We ran DD-r2SCAN on a N–N defect pair (N_{O}–N_{O}) in indium gallium zinc oxide (InGaZnO4) (No. 10) (with its cations ordered, in its lowest form at each charge) (remark: the supercell may bias an open shell's anisotropy; not checked against measurements) and found that its strain derivative of the defect formation energy, dE_f/dε, for biaxial tension in the (001) plane, q = +1, EF at the VBM is 117 meV/% and its rate of change of formation energy with axial tensile strain, stress applied along [100] only, charge +1, electron chemical potential at the valence band maximum is -28 meV/%.
We ran ωB97M-V//ωB97X-D3(BJ) on the gas-phase dissociation AsCl2(NEt2)⁺ → AsCl2⁺ + NEt2 (remark: not checked against measurements; the ion is at best metastable) and found that its energy of dissociation at 0 K is 2.90 eV.